{"formula": "IrPTe", "sg": "Pmn21", "xc": "HSE06", "remark": "doubtful: it includes the strain energy of another functional's geometry", "E_form [eV per atom]": -0.66}